First-principles data

UPtGe (Imm2)
functional: the free ion's multiplets
μ$_{eff}$ (free f ion, 300 K): 3.7 μ_B

CaSm$_{3}$C (#221)
functional: the free ion's multiplets
μ$_{eff}$ (free f ion, 300 K): 1.6 μ_B

LiEuO$_{2}$ (#62)
functional: the free ion's multiplets
μ$_{eff}$ (free f ion, 300 K): 3.1 μ_B

EuSb2O4Br (P4/mmm)
functional: the free ion's multiplets
μ$_{eff}$ (free f ion, 300 K): 3.1 μ_B